DFT results

MnSb2Zn (P21/c) by r2SCAN+rVV10 → highest magnetic moment on any atom 4.20 Bohr magnetons, μ0M 0.00 T, magnitude of the spin polarization at the Fermi level 0.00 %, energy by which FM order is favored over the best competing order -121 meV per magnetic atom
Al6FeLiRh4 (P4/mmm) by GGA-PBEsol → volume per atom 12.8 Å³/atom
AuOSc (P4/nmm) by r²SCAN → formation enthalpy -2.31 eV per atom
ditungsten trinitride (W2N3) (P63/mcm) by r²SCAN → density 12.63 g/cc, cohesive energy 6.63 eV per atom, density of states at the Fermi energy 0.03 per eV per atom